DFT results

Crystal; Symmetry; System; Functional; Result
Pb3TiO5; P21; Al substituting for Pb (site 2 of 3), 1 in 12; r²SCAN; "lattice parameter a 5.490 angstrom; lattice constant b 10.74 angstrom; lattice parameter c 5.562 angstrom; average of the 4 shortest interatomic distances from the doping site 2.067 angstrom; ΔV/V (per-atom volumes) 0.624 %"
Pd5InSb; P4/mmm, tetragonal; Pd-site Co (Co_Pd) (12-fold site), 1 of 20 replaced; r²SCAN; "lattice parameter a 4.069 angstrom; lattice parameter c 7.290 angstrom; average of the 12 shortest interatomic distances from the doping site 2.818 angstrom; ΔV/V (per-atom volumes) -0.248 %"